1. CuAu-I Ga₀.₅Al₀.₅As, Cd_Ga center, an ordered alloy: DD-RSH-CAM closest cadmium–arsenic distance, charge state 0 2.59 angstrom, Δr(Cd) from the lattice site, q = 0 0.01 angstrom, closest cadmium–arsenic distance, charge state -1 2.59 angstrom, Δr(Cd) from the lattice site, q = -1 0.01 angstrom
2. zinc-blende GaAs, Cd_Ga center: DD-RSH-CAM closest cadmium–arsenic distance, charge state 0 2.55 angstrom, Δr(Cd) from the lattice site, q = 0 0.02 angstrom, closest cadmium–arsenic distance, charge state -1 2.54 angstrom, Δr(Cd) from the lattice site, q = -1 0.03 angstrom